The point defect Sb_Y in cubic Y2O3 (charge -3, spin 1/2, on the Y site with 6 O at a mean 2.28 Å, about C2 symmetry, nucleus: Sb with 2 O at 2.15 to 2.16 Å, part of the defect and with the most spin) was studied in HSE06 (remark: this charge is never the stable one; the isotropic part lacks core polarization), where its principal component of the ¹²¹Sb hyperfine A tensor with the lowest absolute value equals 380 MHz, its intermediate-magnitude principal value of the ¹²¹Sb hyperfine tensor equals -834 MHz and its antimony-121 hyperfine interaction principal value of greatest magnitude equals -854 MHz. The adsorbed product of the step ZnEt* → Zn* + Et* (earlier: ZnEt2 dissociates at its bond to Et) on bare W(110) surface (coverage 0.88 per nm²) was studied in r²SCAN on r²SCAN+rVV10 geometries (remark: the product may have lower forms), where its WF after adsorption equals 3.66 eV.